[HSE] Rb2TbScTe4 [P2/m], Tb vacancy (remark: 4f levels left out): transition level above valence band (-1/-3) = 0.87 eV, transition level below conduction band (-1/-3) = 0.84 eV
[r2SCAN with HSE06 band edges] Hf2(CN2)N2 [P-3m1], N interstitial (remark: further charges may be stable): transition level above valence band (-1/-2) = 2.09 eV, transition level below conduction band (-1/-2) = 1.45 eV, transition level above valence band (-2/-3) = 2.54 eV, transition level below conduction band (-2/-3) = 1.00 eV
[PBE0] monoclinic HfO2 [P21/c], S on O's site next to S on O's site (remark: S_O–S_O(+6) may not be converged; the host may rearrange around S_O–S_O(+6); a level of S_O–S_O may be missing): transition level above valence band (+6/+4) = 1.65 eV
[r2SCAN with HSE06 band edges] Ca3BN3 [P4/mmm], Si on B's site: transition level above valence band (-1/-2) = 1.33 eV, transition level below conduction band (-1/-2) = 0.00 eV
[r2SCAN with HSE06 band edges] stannite Cu2ZnGeSe4, Zn vacancy (remark: further charges may be stable): transition level above valence band (0/-1) = 0.02 eV, transition level below conduction band (0/-1) = 0.78 eV, transition level above valence band (-1/-2) = 0.22 eV, transition level below conduction band (-1/-2) = 0.59 eV
[r2SCAN with HSE06 band edges] Hg2(AsO4)F [C2/c], As vacancy (remark: further charges may be stable): transition level above valence band (-1/-2) = 2.18 eV, transition level below conduction band (-1/-2) = 0.03 eV
[r2SCAN with HSE06 band edges] Al17O21N3 [P1], N-site C, 1a site at (0.48, 0.24, 0.51): transition level above valence band (0/-1) = 3.08 eV, transition level below conduction band (0/-1) = 2.79 eV
[r2SCAN with HSE06 band edges] BiZnO3 [R3], Zn vacancy, 3a site at (0, 0, 0.77) (remark: further charges may be stable): transition level above valence band (+4/-2) = 0.79 eV, transition level below conduction band (+4/-2) = 0.68 eV
[r2SCAN+rVV10 with HSE06 band edges] cinnabar (HgS) [P3221], Dy on Hg's site (remark: 4f levels left out): transition level above valence band (+1/-1) = 2.01 eV, transition level below conduction band (+1/-1) = 0.20 eV
[r2SCAN+rVV10 with HSE06 band edges] PtP2S6 [C2], interstitial H: transition level above valence band (+1/0) = 1.42 eV, transition level below conduction band (+1/0) = 0.49 eV, transition level above valence band (0/-1) = 1.67 eV, transition level below conduction band (0/-1) = 0.24 eV
[r2SCAN+rVV10 with HSE06 band edges] 2H-SnS2, Sn-site Ga: transition level above valence band (0/-1) = 0.79 eV, transition level below conduction band (0/-1) = 1.52 eV
[r2SCAN with HSE06 band edges] Ba2BN2F [Pnma], B vacancy: transition level above valence band (+3/+2) = 0.13 eV, transition level below conduction band (+3/+2) = 3.56 eV, transition level above valence band (+2/+1) = 1.04 eV, transition level below conduction band (+2/+1) = 2.65 eV, transition level above valence band (+1/0) = 2.37 eV, transition level below conduction band (+1/0) = 1.32 eV